DFT results

| crystal | space group | case | theory | computed bandgap [eV] |
|---|---|---|---|---|
| InGa3Sb3As | R3m | -2% uniaxial strain along [11-20] | HSE06 | 0.49 |